TiO2 (anatase, 8 f.u. cell, 1 Sn in place of Ti) (stress-free, space group P-42m, the ideal anatase cell's axes a ≤ b, single domain at 0 K and fixed strain) was studied in r2SCAN+rVV10 with PBEsol's Born charges and ε∞ (remark: this method missed its lab check), where its permittivity between fields of ±1 MV/cm (along b) equals 54.4, its polarization induced by 1 MV/cm (along b) equals 4.72 μC/cm² and its energy density stored at 1 MV/cm (along b) equals 2.34 J/cm³.

Within DFT (LDA), the perovskite polymorph of CaTiO3 ((110)-oriented film under -2% biaxial strain, Pnma phase, pseudocubic axes with a ≤ b, single domain, constant strain, T = 0 K) (remark: the same calculation in r2SCAN+rVV10 missed its lab check; r2SCAN+rVV10 overestimates undoped CaTiO3's permittivity) is found to have a permittivity between fields of ±1 MV/cm (normal to the film) of 166, a polarization induced by 1 MV/cm (normal to the film) of 14.65 μC/cm² and an energy density stored at 1 MV/cm (normal to the film) of 6.29 J/cm³.

Within r2SCAN+rVV10 with PBEsol's Born charges and ε∞, rutile-structured TiO2 with Ti-site co-substitution of 2 Y and 1 W per 8-f.u. supercell (most stable arrangement identified, unstressed, Imm2 (No. 44), ideal rutile frame with a ≤ b, mechanically clamped monodomain at 0 K) (remark: this method missed its lab check; the cell is polar, so this may be a frozen ferroelectric's response; undoped rutile TiO2 comes out much too soft) is found to have a permittivity between fields of ±1 MV/cm (along b) of 47.6, a polarization induced by 1 MV/cm (along b, in the stiffer sense) of 4.09 μC/cm², an energy density stored at 1 MV/cm (along b, in the stiffer sense) of 2.00 J/cm³, a polarization induced by 1 MV/cm (along b, in the softer sense) of 4.17 μC/cm² and an energy density stored at 1 MV/cm (along b, in the softer sense) of 2.05 J/cm³.

Within DFT (LDA), anatase TiO2 with 4 Y for Ti and 2 O vacancies in 8 formula units (lowest arrangement found, stress-free, space group C2/c, the ideal anatase cell's axes a ≤ b, single domain at 0 K and fixed strain) (remark: the same calculation in r2SCAN+rVV10 missed its lab check; the anatase cell is probably only metastable; the anatase cell is partly reconstructed) is found to have a permittivity between fields of ±1 MV/cm (along b) of 19.8, a polarization induced by 1 MV/cm (along b) of 1.66 μC/cm² and an energy density stored at 1 MV/cm (along b) of 0.83 J/cm³.